According to r²SCAN+rVV10, a single Ru adatom on Zr-substituted Cu(111) (Zr in 1/4 of the top layer) (remark: this method missed its lab check on metal adatoms; the added element's arrangement is assumed; one such structure, met by chance) has an E_ads (free-atom reference) after it has entered or rearranged the surface of -5.349 eV.